Compound & Symmetry & System & Method & Remark & Smallest-magnitude principal value of the ¹⁷O hyperfine tensor [MHz] & Oxygen-17 hyperfine interaction tensor eigenvalue with the middle absolute value [MHz] & Largest-magnitude principal value of the ¹⁷O hyperfine tensor [MHz] & Core-polarisation term of the isotropic ¹⁷O HFCC [MHz] \\
\hline
baddeleyite (ZrO2) & - & (H_i–Ta_Zr) defect complex, charge -1, spin 1/2, about C1 symmetry, nucleus: O with 3 Zr at 2.14 to 2.23 Å and 1 Ta at 2.23 Å, 2.23 Å from the atom with the most spin & HSE06 & - & 2.52 & 4.67 & -6.38 & 1.03 \\
cassiterite (SnO2) & - & (V_O–Zn_Sn) defect complex, charge +1, spin 1/2, about Cs symmetry, nucleus: O with 2 Sn at 2.15 to 2.17 Å and 1 Zn at 2.30 Å, with the most spin & HSE06 & - & 81.3 & 83.2 & -319 & 115 \\
monoclinic HfO2 & P21/c & Nb on Hf's site next to interstitial H, charge +1, spin 1/2, about C1 symmetry, nucleus: O with 1 Nb at 2.09 Å and 3 Hf at 2.15 to 2.25 Å, 2.09 Å from the atom with the most spin & HSE06 & - & 5.10 & 6.78 & -13.5 & 3.47 \\
zincite (ZnO) & - & (N_O–Ag_Zn) defect complex, charge +3, spin 1/2, about Cs symmetry, nucleus: O with 4 Zn at 1.98 to 2.01 Å, 4.82 Å from the atom with the most spin & HSE06 & - & 4.30 & 4.31 & 11.5 & -2.05 \\
monoclinic Ga2O3 & - & (Fe_Ga–Ca_Ga) defect complex, charge -1, spin 5/2, on the Ga site with 6 O at a mean 2.00 Å and the Ga site with 6 O at a mean 2.00 Å, about C1 symmetry, nucleus: O with 1 Ga at 1.80 Å, 1 Fe at 1.88 Å and 1 Ca at 2.21 Å, 1.88 Å from the atom with the most spin & HSE06 & - & -12.1 & -15.0 & -19.4 & 5.02 \\
C-type Y2O3 & - & Ti_Y center, charge +2, spin 1/2, on the Y site with 6 O at a mean 2.28 Å, about C1 symmetry, nucleus: O with 1 Ti at 1.94 Å and 3 Y at 2.41 to 2.51 Å, 2.98 Å from the atom with the most spin & HSE06 & - & 0.82 & 0.87 & -14.9 & 4.40 \\
quartz (SiO2) & #154 & (S_O–S_O) defect complex, charge +1, spin 1/2, about C2 symmetry, nucleus: O with 2 Si at 1.61 to 1.62 Å, 3.38 Å from the atom with the most spin, mean of 2 alike & HSE06 & - & -1.95 & -1.96 & -4.18 & 0.46 \\
tetragonal SrTiO3 & #140 & Re_Ti center, charge +2, spin 1/2, about C1 symmetry, nucleus: O with 1 Re at 1.91 Å, 1 Ti at 2.09 Å and 2 Sr at 2.73 Å, 1.91 Å from the atom with the most spin, mean of 2 alike & HSE06 & some of the distortion may be the host's own & 8.70 & 9.77 & -31.3 & 9.62 \\